At the MACE-MPA-0 (machine-learned potential) level, LuInNb₂O₈ [Cm, monoclinic] (remark: without LO-TO splitting) shows a highest-frequency Γ mode without LO–TO splitting of 858 cm⁻¹.

At the N12 level, NaPS2 [C2/c] (remark: without LO-TO splitting) shows a highest-frequency Γ mode without LO–TO splitting of 493 cm⁻¹.